DFT results

Within GGA-PBEsol, orthorhombic ZnSiN$_{2}$ (under biaxial strain of -0.5% in the (001) plane) is found to have a volume of 10.2 Å3/atom.